Computed values

DD-PBE0 on HSE06 geometries gives Mn on Ga's site next to interstitial Li in wurtzite GaN (P63mc) (charge +1, spin 2, about C1 symmetry, nucleus: Li with 3 N at 1.93 to 1.97 Å, 5 Ga at 2.33 to 2.44 Å and 1 Mn at 2.35 Å, part of the defect, 2.35 Å from the atom with the most spin) an isotropic ⁷Li hyperfine coupling a of 1.46 MHz, an axial ⁷Li hyperfine coupling b (A∥ = a + 2b) of 2.33 MHz, a quadrupole coupling eQVzz/h of ⁷Li of -0.17 MHz and a net spin on the atom (in its Voronoi cell) of 0.024 electrons.